{"compound": "amorphous SiC0.493 (mass density 2.203 g cm⁻³)", "method": "r²SCAN+rVV10", "remark": "a learned potential made the glass", "Young's modulus [GPa]": 124.128, "mean bond length [Å]": 2.083, "formation energy [eV/atom]": 0.352, "pressure [GPa]": -5.342}